First-principles data

With r²SCAN ΔSCF on r²SCAN+rVV10 geometries, we obtain for a C atom (in C7H18NSi, which has no bond to the surface; bonded to 2 H and 2 C; one of 2 alike) of reacted trimethyl(pyrrolidino)silane (turned into C7H18NSi (with H from the slab, with no bond to the surface)) on amorphous SiO₂ surface with OH at an areal density of 4.1 nm⁻² (adsorption density 0.69 nm⁻²) (remark: not checked against measurements; one small patch, and a learned potential made the glass; the surface is metastable, as it has a lower form; other products may be lower) a core-level C 1s binding-energy shift (relative to C bonded to 2 H and 2 C in gaseous SiMe3(NC4H8)) of 0.20 eV, an initial-state part of the C 1s shift (relative to C bonded to 2 H and 2 C in gaseous SiMe3(NC4H8)) of 0.97 eV and a final-state (screening) part of the C 1s shift (relative to C bonded to 2 H and 2 C in gaseous SiMe3(NC4H8)) of -0.77 eV.